Task: estimate the PBEsol result for Y4Te3S4 (space group C2/m) ([100], [010] shear strain component = +1.2%) (remark: without LO-TO splitting).
Answer: highest-frequency Γ mode without LO–TO splitting 322 cm-1

Q: What does HSE06 give for Co2RhAl3 (space group Cmmm)?
A: The mean density of states in a window of roughly ±0.2 eV centred on EF is 0.200 states/eV per atom.